First-principles data

r2SCAN+rVV10 with PBEsol's Born charges and ε∞ gives perovskite-structured BaTiO₃ ((001) film at +3% biaxial strain, space group Amm2, pseudocubic axes a ≤ b, single domain at 0 K and fixed strain) (remark: this method missed its lab check; the cell is polar, so this may be a frozen ferroelectric's response) a lowest principal value of the static dielectric constant κ of 17.9, a middle principal value of the diagonalised static permittivity tensor of 29.8 and a largest principal static dielectric constant of 73.8. PBEsol gives rutile TiO2 with 1 Gd for Ti and 1 Ta for Ti in 8 formula units (lowest arrangement found, stress-free, space group Cm, the ideal rutile cell's axes a ≤ b, single domain at 0 K and fixed strain) (remark: the same calculation in r2SCAN+rVV10 missed its lab check; a very soft mode makes the permittivity uncertain along one axis; the cell is polar, so this may be a frozen ferroelectric's response; its symmetry isn't settled; undoped rutile TiO2 comes out much too soft) a lowest principal value of the static dielectric constant κ of 57.0, a middle principal value of the diagonalised static permittivity tensor of 96.3 and a lower bound on the highest principal static permittivity of 150. PBEsol predicts that a coherent, periodic multilayer of rock-salt-type MgO and BeO with layers parallel to (110) (4 and 2 cation planes in turn, stress-free, space group P21, pseudocubic axes a ≤ b, single domain at 0 K and fixed strain) (remark: not checked against measurements; r2SCAN+rVV10 misses the rise in permittivity seen in real (Be,Mg)O films) has a lowest principal value of the static dielectric constant κ of 7.46, a middle principal value of the diagonalised static permittivity tensor of 12.2 and a largest principal static dielectric constant of 12.4. PBEsol predicts that rutile TiO2 with 2 Al for Ti and 1 O vacancy in 16 formula units (lowest arrangement found, (110) film clamped to the lattice of MoO2, space group P1, the ideal rutile cell's axes a ≤ b, single domain at 0 K and fixed strain) (remark: the same calculation in r2SCAN+rVV10 missed its lab check; the rutile cell can't hold a distortion that may lower it; functionals disagree on whether it's polar; for one orientation of the dopants; the cell is polar, so this may be a frozen ferroelectric's response; undoped rutile TiO2 comes out much too soft) has a lowest principal value of the static dielectric constant κ of 66.3, a middle principal value of the diagonalised static permittivity tensor of 174 and a largest principal static dielectric constant of 250. PBEsol predicts that rutile TiO₂ with 2 Ti replaced by Al and 1 oxygen vacancy in a supercell of 16 formula units (lowest arrangement found, (101) film at -1% biaxial strain, space group P1, the ideal rutile cell's axes, single domain at 0 K and fixed strain) (remark: the same calculation in r2SCAN+rVV10 missed its lab check; the rutile cell can't hold a distortion that may lower it; a very soft mode makes the permittivity uncertain normal to the film; functionals disagree over twofold along one direction; for one orientation of the dopants; the cell is polar, so this may be a frozen ferroelectric's response; undoped rutile TiO2 comes out much too soft) has a lowest principal value of the static dielectric constant κ of 68.0, a middle principal value of the diagonalised static permittivity tensor of 145 and a largest principal static dielectric constant of 4060. r2SCAN+rVV10 with PBEsol's Born charges and ε∞ predicts that In/F co-doped SrTiO₃ perovskite (1 In replacing Ti and 1 F replacing O per 4 f.u.) (lowest arrangement found, stress-free, space group P1, pseudocubic axes a ≤ b ≤ c, single domain at 0 K and fixed strain) (remark: this method missed its lab check; a very soft mode makes the permittivity uncertain along one axis; the cell is polar, so this may be a frozen ferroelectric's response; omits the quantum motion that keeps real SrTiO3 non-polar) has a lowest principal value of the static dielectric constant κ of 41.5, a middle principal value of the diagonalised static permittivity tensor of 50.6 and a largest principal static dielectric constant of 109. PBEsol predicts that Ruddlesden-Popper Sr3Zr2O7 (stress-free, space group Cmc21, the ideal Ruddlesden-Popper cell's axes a ≤ b, single domain at 0 K and fixed strain) (remark: not checked against measurements) has a lowest principal value of the static dielectric constant κ of 19.1, a middle principal value of the diagonalised static permittivity tensor of 29.0 and a largest principal static dielectric constant of 36.0. r2SCAN+rVV10 with PBEsol's Born charges and ε∞ predicts that a (001) superlattice of perovskite SrTiO3 and CaTiO3 (1 and 1 cation planes in turn, stress-free, space group Pmc21, pseudocubic axes a ≤ b, single domain at 0 K and fixed strain) (remark: this method missed its lab check; the cell is polar, so this may be a frozen ferroelectric's response; omits the quantum motion that keeps real SrTiO3 non-polar) has a lowest principal value of the static dielectric constant κ of 94.3, a middle principal value of the diagonalised static permittivity tensor of 147 and a largest principal static dielectric constant of 358. r2SCAN+rVV10 with PBEsol's Born charges and ε∞ predicts that rutile TiO₂ with 2 Ti replaced by Al and 1 oxygen vacancy in a supercell of 8 formula units (lowest arrangement found, (110) film at +2% biaxial strain, space group Cm, the ideal rutile cell's axes a ≤ b, single domain at 0 K and fixed strain) (remark: this method missed its lab check; the cell is polar, so this may be a frozen ferroelectric's response; undoped rutile TiO2 comes out much too soft) has a lowest principal value of the static dielectric constant κ of 37.3, a middle principal value of the diagonalised static permittivity tensor of 46.5 and a largest principal static dielectric constant of 81.8. PBEsol gives MgO:Be (rock salt, 2 Be_Mg in 16 f.u.) (one quasi-random cell, (111) film at +1% biaxial strain, space group P1, pseudocubic axes a ≤ b ≤ c, single domain at 0 K and fixed strain) (remark: the same calculation in r2SCAN+rVV10 missed its lab check; r2SCAN+rVV10 misses the rise in permittivity seen in real (Be,Mg)O films) a lowest principal value of the static dielectric constant κ of 10.0, a middle principal value of the diagonalised static permittivity tensor of 10.6 and a largest principal static dielectric constant of 11.2. PBEsol predicts that a (001) superlattice of rutile TiO2 and GeO2 (1 and 3 cation planes in turn, stress-free, space group Cmmm, the ideal rutile cell's axes a ≤ b, single domain at 0 K and fixed strain) (remark: the same calculation in r2SCAN+rVV10 missed its lab check; undoped rutile TiO2 comes out much too soft) has a lowest principal value of the static dielectric constant κ of 19.4, a middle principal value of the diagonalised static permittivity tensor of 24.2 and a largest principal static dielectric constant of 33.9. PBEsol predicts that anatase TiO2 with 1 Ce for Ti in 8 formula units (stress-free, space group Cm, the ideal anatase cell's axes a ≤ b, single domain at 0 K and fixed strain) (remark: the same calculation in r2SCAN+rVV10 missed its lab check; a very soft mode makes the permittivity uncertain along one axis; functionals give different space groups; the cell is polar, so this may be a frozen ferroelectric's response) has a lowest principal value of the static dielectric constant κ of 26.3, a middle principal value of the diagonalised static permittivity tensor of 187 and a largest principal static dielectric constant of 226. PBEsol gives rutile TiO₂ with 1 Ti replaced by Zr in a supercell of 8 formula units ((110) film at +2% biaxial strain, space group Cm, the ideal rutile cell's axes a ≤ b, single domain at 0 K and fixed strain) (remark: the same calculation in r2SCAN+rVV10 missed its lab check; functionals disagree on how polar it is; for one orientation of the dopants; the cell is polar, so this may be a frozen ferroelectric's response; undoped rutile TiO2 comes out much too soft) a lowest principal value of the static dielectric constant κ of 88.8, a middle principal value of the diagonalised static permittivity tensor of 99.9 and a largest principal static dielectric constant of 289. PBEsol predicts that Sr₂TiO₄ in the Ruddlesden-Popper structure with potassium on strontium sites and tantalum on titanium sites (1 K and 1 Ta in 4 formula units) (lowest arrangement found, stress-free, space group Pmm2, the ideal Ruddlesden-Popper cell's axes a ≤ b, single domain at 0 K and fixed strain) (remark: the same calculation in r2SCAN+rVV10 missed its lab check; the cell is polar, so this may be a frozen ferroelectric's response) has a lowest principal value of the static dielectric constant κ of 17.5, a middle principal value of the diagonalised static permittivity tensor of 134 and a largest principal static dielectric constant of 138. r2SCAN+rVV10 with PBEsol's Born charges and ε∞ predicts that perovskite-structured SrHfO₃ ((110) film at -2% biaxial strain, space group Pnma, pseudocubic axes a ≤ b, single domain at 0 K and fixed strain) (remark: not checked against measurements) has a lowest principal value of the static dielectric constant κ of 21.3, a middle principal value of the diagonalised static permittivity tensor of 22.1 and a largest principal static dielectric constant of 28.0. PBEsol gives perovskite-structured SrTiO₃ ((111) film at -1% biaxial strain, space group P1, pseudocubic axes a ≤ b ≤ c, single domain at 0 K and fixed strain) (remark: the same calculation in r2SCAN+rVV10 missed its lab check; a very soft mode makes the permittivity uncertain normal to the film; functionals disagree over twofold along one direction; functionals disagree on whether it's polar; the soft mode is very sensitive to the pseudopotentials; the cell is polar, so this may be a frozen ferroelectric's response; its symmetry isn't settled; omits the quantum motion that keeps real SrTiO3 non-polar) a lowest principal value of the static dielectric constant κ of 438, a middle principal value of the diagonalised static permittivity tensor of 530 and a largest principal static dielectric constant of 1010. r2SCAN+rVV10 with PBEsol's Born charges and ε∞ predicts that perovskite SrTiO₃ with 1 Ti replaced by Zr in a supercell of 8 formula units (stress-free, space group R3, pseudocubic axes a ≤ b ≤ c, single domain at 0 K and fixed strain) (remark: this method missed its lab check; the cell is polar, so this may be a frozen ferroelectric's response; omits the quantum motion that keeps real SrTiO3 non-polar) has a lowest principal value of the static dielectric constant κ of 75.7, a middle principal value of the diagonalised static permittivity tensor of 110 and a largest principal static dielectric constant of 110. PBEsol predicts that a (100) superlattice of anatase TiO2 and SiO2 (1 and 1 cation planes in turn, stress-free, space group P21/m, the ideal anatase cell's axes, single domain at 0 K and fixed strain) (remark: the same calculation in r2SCAN+rVV10 missed its lab check) has a lowest principal value of the static dielectric constant κ of 10.5, a middle principal value of the diagonalised static permittivity tensor of 15.8 and a largest principal static dielectric constant of 17.2. PBEsol predicts that Ruddlesden-Popper Ca2SnO4 (stress-free, space group Pbca, the ideal Ruddlesden-Popper cell's axes a ≤ b, single domain at 0 K and fixed strain) has a lowest principal value of the static dielectric constant κ of 12.0, a middle principal value of the diagonalised static permittivity tensor of 13.6 and a largest principal static dielectric constant of 14.4. LDA gives TiO₂ crystallized in the anatase phase ((101) film at -3% biaxial strain, space group C2/m, the ideal anatase cell's axes, single domain at 0 K and fixed strain) (remark: the same calculation in r2SCAN+rVV10 missed its lab check) a lowest principal value of the static dielectric constant κ of 22.0, a middle principal value of the diagonalised static permittivity tensor of 34.5 and a largest principal static dielectric constant of 55.6. LDA predicts that Ruddlesden-Popper Sr4Ti3O10 ((001) film at +2% biaxial strain, space group Aea2, the ideal Ruddlesden-Popper cell's axes a ≤ b, single domain at 0 K and fixed strain) (remark: the same calculation in r2SCAN+rVV10 missed its lab check; the cell is polar, so this may be a frozen ferroelectric's response) has a lowest principal value of the static dielectric constant κ of 28.5, a middle principal value of the diagonalised static permittivity tensor of 87.4 and a largest principal static dielectric constant of 124. PBEsol predicts that perovskite SrTiO₃ with 4 Sr replaced by Ca in a supercell of 8 formula units (one quasi-random cell, (110) film at +2% biaxial strain, space group P1, pseudocubic axes a ≤ b, single domain at 0 K and fixed strain) (remark: the same calculation in r2SCAN+rVV10 missed its lab check; the perovskite cell's tilts and polarity may come from its cation order; for one orientation of the dopants; the cell is polar, so this may be a frozen ferroelectric's response; omits the quantum motion that keeps real SrTiO3 non-polar) has a lowest principal value of the static dielectric constant κ of 37.2, a middle principal value of the diagonalised static permittivity tensor of 99.8 and a largest principal static dielectric constant of 176. r2SCAN+rVV10 with PBEsol's Born charges and ε∞ predicts that rutile TiO₂ with 1 Ti replaced by Mg and 1 oxygen vacancy in a supercell of 16 formula units (lowest arrangement found, stress-free, space group Cm, the ideal rutile cell's axes a ≤ b, single domain at 0 K and fixed strain) (remark: this method missed its lab check; the cell is polar, so this may be a frozen ferroelectric's response; undoped rutile TiO2 comes out much too soft) has a lowest principal value of the static dielectric constant κ of 122, a middle principal value of the diagonalised static permittivity tensor of 248 and a largest principal static dielectric constant of 365. PBEsol gives perovskite-structured CaTiO₃ (stress-free, space group Pnma, pseudocubic axes a ≤ b ≤ c, single domain at 0 K and fixed strain) (remark: the same calculation in r2SCAN+rVV10 missed its lab check; a very soft mode makes the permittivity uncertain along one axis; functionals disagree over twofold along one direction; the soft mode is very sensitive to the pseudopotentials; its symmetry isn't settled; r2SCAN+rVV10 overestimates undoped CaTiO3's permittivity) a lowest principal value of the static dielectric constant κ of 495, a middle principal value of the diagonalised static permittivity tensor of 770 and a lower bound on the highest principal static permittivity of 2500. PBEsol predicts that perovskite-structured RbTaO₃ (stress-free, space group Amm2, pseudocubic axes a ≤ b ≤ c, single domain at 0 K and fixed strain) (remark: the same calculation in r2SCAN+rVV10 missed its lab check; a very soft mode makes the permittivity uncertain along one axis; functionals disagree over twofold along one direction; functionals disagree on whether it's polar; the cell is polar, so this may be a frozen ferroelectric's response; its symmetry isn't settled; one mode may be slightly unstable; the soft mode is very sensitive to the pseudopotentials) has a lowest principal value of the static dielectric constant κ of 68.1, a middle principal value of the diagonalised static permittivity tensor of 95.8 and a largest principal static dielectric constant of 12030. LDA predicts that rutile TiO₂ with 2 Ti replaced by Al and 1 oxygen vacancy in a supercell of 16 formula units (lowest arrangement found, (101) film strained 50% of the way to the lattice of RuO2, space group P1, the ideal rutile cell's axes, single domain at 0 K and fixed strain) (remark: the same calculation in r2SCAN+rVV10 missed its lab check; the rutile cell can't hold a distortion that may lower it; for one orientation of the dopants; the cell is polar, so this may be a frozen ferroelectric's response; undoped rutile TiO2 comes out much too soft) has a lowest principal value of the static dielectric constant κ of 58.2, a middle principal value of the diagonalised static permittivity tensor of 89.2 and a largest principal static dielectric constant of 338. LDA gives RP-phase Ba₂TiO₄ ((001) film at 0% biaxial strain, space group I4/mmm, the ideal Ruddlesden-Popper cell's axes a ≤ b, single domain at 0 K and fixed strain) (remark: the same calculation in r2SCAN+rVV10 missed its lab check; functionals disagree on whether it's polar) a lowest principal value of the static dielectric constant κ of 19.8, a middle principal value of the diagonalised static permittivity tensor of 333 and a largest principal static dielectric constant of 333. r2SCAN+rVV10 with PBEsol's Born charges and ε∞ gives rutile TiO2 with 1 Al for Ti and 1 P for Ti in 8 formula units (lowest arrangement found, stress-free, space group P1, the ideal rutile cell's axes a ≤ b, single domain at 0 K and fixed strain) (remark: this method missed its lab check; the cell is polar, so this may be a frozen ferroelectric's response; undoped rutile TiO2 comes out much too soft) a lowest principal value of the static dielectric constant κ of 26.6, a middle principal value of the diagonalised static permittivity tensor of 45.2 and a largest principal static dielectric constant of 49.3. PBEsol gives La/Al co-doped SrTiO₃ perovskite (1 La replacing Sr and 1 Al replacing Ti per 8 f.u.) (one quasi-random cell, stress-free, space group P1, pseudocubic axes a ≤ b ≤ c, single domain at 0 K and fixed strain) (remark: the same calculation in r2SCAN+rVV10 missed its lab check; the cell is polar, so this may be a frozen ferroelectric's response; omits the quantum motion that keeps real SrTiO3 non-polar) a lowest principal value of the static dielectric constant κ of 183, a middle principal value of the diagonalised static permittivity tensor of 273 and a largest principal static dielectric constant of 405. LDA predicts that rutile TiO₂ with 2 Ti replaced by Y and 1 oxygen vacancy in a supercell of 8 formula units (lowest arrangement found, (110) film at +2% biaxial strain, space group Imm2, the ideal rutile cell's axes a ≤ b, single domain at 0 K and fixed strain) (remark: the same calculation in r2SCAN+rVV10 missed its lab check; for one orientation of the dopants; undoped rutile TiO2 comes out much too soft) has a lowest principal value of the static dielectric constant κ of 14.5, a middle principal value of the diagonalised static permittivity tensor of 51.8 and a largest principal static dielectric constant of 79.4. r2SCAN+rVV10 with PBEsol's Born charges and ε∞ gives perovskite SrHfO₃ with 1 Sr replaced by Mg in a supercell of 8 formula units (stress-free, space group Pm, pseudocubic axes a ≤ b ≤ c, single domain at 0 K and fixed strain) (remark: this method missed its lab check) a lowest principal value of the static dielectric constant κ of 22.6, a middle principal value of the diagonalised static permittivity tensor of 25.1 and a largest principal static dielectric constant of 28.1. PBEsol gives RP-phase Sr₄Zr₃O₁₀ (stress-free, space group P21/c, the ideal Ruddlesden-Popper cell's axes a ≤ b, single domain at 0 K and fixed strain) (remark: the Ruddlesden-Popper cell can't hold tilts that may lower it) a lowest principal value of the static dielectric constant κ of 22.2, a middle principal value of the diagonalised static permittivity tensor of 31.2 and a largest principal static dielectric constant of 37.2.